Calculated properties

HSE06 predicts that Sc4InAl [P-6m2] (+1.5% shear strain between [0001] and [1-100]) has a density of states within about 0.2 eV of the Fermi level of 0.966 states/eV per atom, an energy relative to the unstrained cell of 0.815 meV/atom and a shear stress of 0.775 GPa.

HSE06 gives Nb2Ru6B [Fm-3m] a density of states within about 0.2 eV of the Fermi level of 0.262 states/eV per atom, a shear modulus (Hill average) of 170.3 GPa, a Young's modulus (Hill average) of 431.5 GPa, an elastic constant C11 of 497.3 GPa, an elastic constant C12 of 214.3 GPa and an elastic constant C44 of 192.7 GPa.

LDA gives orthorhombic IrTa [No. 65] a density of states within about 0.2 eV of the Fermi level of 0.763 states/eV per atom and a mean Fermi velocity of 4.686 10⁵ m/s.

HSE06 predicts that rhombohedral C3Hf2Nb3Ti [No. 146] (on the lattice of TiTa2Nb3C3) has a density of states within about 0.2 eV of the Fermi level of 0.716 states/eV per atom.

rMS-RPBEl predicts that tetragonal CuIrMo6 [No. 123] has a density of states within about 0.2 eV of the Fermi level of 0.757 states/eV per atom.

optB88-vdW predicts that monoclinic Ag2La2O5 [No. 12] (-4.5% biaxial strain in the (100) plane) has a density of states within about 0.2 eV of the Fermi level of 0.300 states/eV per atom.

LDA gives orthorhombic La3S4Sc [No. 65] (on the lattice of La3YS4) a density of states within about 0.2 eV of the Fermi level of 0.608 states/eV per atom.

PBEsol+SOC predicts that tetragonal FeMnZn4 [No. 123] has a density of states within about 0.2 eV of the Fermi level of 0.472 states/eV per atom, a largest spin moment on one atom of 2.622 μB and a largest orbital moment on one atom, in size of 0.060 μB.

mBEEF predicts that rhombohedral Te6TiZr2 [No. 148] has a density of states within about 0.2 eV of the Fermi level of 0.330 states/eV per atom.

LAK predicts that hexagonal AlAuZr [No. 194] (+1.5% uniaxial strain along [11-20]) has a density of states within about 0.2 eV of the Fermi level of 0.726 states/eV per atom.

BLYP predicts that tetragonal AuMgSe4Zn2 [No. 121] (+2.4% biaxial strain in the (001) plane, other dimensions held) has a density of states within about 0.2 eV of the Fermi level of 0.803 states/eV per atom, an energy relative to the unstrained cell of 9.030 meV/atom and a mean in-plane stress, positive in tension of 1.972 GPa.

LDA+SOC gives Mn2CdSi [P4/mmm] a density of states within about 0.2 eV of the Fermi level of 0.665 states/eV per atom, a largest spin moment on one atom of 2.099 μB and a largest orbital moment on one atom, in size of 0.034 μB.

HISS gives cubic AlNiRuTi [No. 216] (remark: doubtful: the average over energy may be far from the value at the Fermi level itself, and can even change the other way) a density of states within about 0.2 eV of the Fermi level of 0.558 states/eV per atom.

r2SCAN predicts that orthorhombic AgAl2BaSi [No. 44] (on the lattice of BaMgAl2Si) has a density of states within about 0.2 eV of the Fermi level of 0.303 states/eV per atom.

r2SCAN gives SrPb2Bi [P4/mmm] (-0.8% biaxial strain in the (110) plane) a density of states within about 0.2 eV of the Fermi level of 0.569 states/eV per atom, a mean Fermi velocity of 6.297 10⁵ m/s, an energy relative to the unstrained cell of 0.996 meV/atom and a mean in-plane stress, positive in tension of -0.592 GPa.

WC predicts that orthorhombic AuInNiPd [No. 47] has a density of states within about 0.2 eV of the Fermi level of 0.274 states/eV per atom and a mean Fermi velocity of 4.118 10⁵ m/s.

HSE06 gives Nb4C3N [P4/mmm] (on the lattice of Hf4C3N) a density of states within about 0.2 eV of the Fermi level of 0.377 states/eV per atom.

HSE06 gives tetragonal LaNRu2Si2 [No. 139] (+3% uniaxial strain along [110]) a density of states within about 0.2 eV of the Fermi level of 0.112 states/eV per atom, an energy relative to the unstrained cell of 9.004 meV/atom and a uniaxial stress, positive in tension of 5.937 GPa.

r²SCAN+SOC predicts that tetragonal diplatinum silicide (+5.4% shear strain between [110] and [001]) has a density of states within about 0.2 eV of the Fermi level of 0.255 states/eV per atom, a mean Fermi velocity of 9.632 10⁵ m/s, an energy relative to the unstrained cell of 8.849 meV/atom and a shear stress of 3.497 GPa.

PBEsol gives tetragonal CuFePd2 [No. 123] a density of states within about 0.2 eV of the Fermi level of 0.674 states/eV per atom, a mean Fermi velocity of 4.460 10⁵ m/s, a spin polarisation near the Fermi level of -50.86 % and a largest spin moment on one atom of 3.007 μB.

rev-vdW-DF2 gives rhombohedral Au2In3Sb [No. 160] a density of states within about 0.2 eV of the Fermi level of 0.380 states/eV per atom.

r2SCAN predicts that rhombohedral InPbTe [No. 166] has a density of states within about 0.2 eV of the Fermi level of 0.163 states/eV per atom.

WC predicts that hexagonal Ir3Mo [No. 194] (+1.2% biaxial strain in the (11-20) plane) has a density of states within about 0.2 eV of the Fermi level of 0.618 states/eV per atom.

r2SCAN gives rhombohedral Ag5In [No. 155] a density of states within about 0.2 eV of the Fermi level of 0.270 states/eV per atom.

HSE06 predicts that tetragonal AlCaCu [No. 129] has a density of states within about 0.2 eV of the Fermi level of 0.393 states/eV per atom.

LDA (VWN) predicts that V2Ir3Mg [P4/mmm] (on the lattice of V2Ir3Al) has a density of states within about 0.2 eV of the Fermi level of 0.921 states/eV per atom.

HSE06 predicts that trigonal Co2Si3 [No. 164] has a density of states within about 0.2 eV of the Fermi level of 0.217 states/eV per atom.

MS1 gives tetragonal niobium monoarsenide [No. 129] a density of states within about 0.2 eV of the Fermi level of 0.391 states/eV per atom and a mean Fermi velocity of 4.021 10⁵ m/s.

r2SCAN predicts that rhombohedral AuGa2La [No. 166] (-1.5% biaxial strain in the (0001) plane) has a density of states within about 0.2 eV of the Fermi level of 0.443 states/eV per atom, a mean Fermi velocity of 6.106 10⁵ m/s, an energy relative to the unstrained cell of 5.440 meV/atom and a mean in-plane stress, positive in tension of -2.733 GPa.

r2SCAN gives AlPt2Zn2Ga2 [R-3m] (on the lattice of MgPt2Zn2Ga2) a density of states within about 0.2 eV of the Fermi level of 0.308 states/eV per atom.

r²SCAN+SOC predicts that tetragonal BaGe2Ir2La [No. 99] has a density of states within about 0.2 eV of the Fermi level of 0.591 states/eV per atom.

HSEsol+SOC gives tetragonal AlHfSc [No. 129] (on the lattice of ScHfSn) a density of states within about 0.2 eV of the Fermi level of 0.690 states/eV per atom.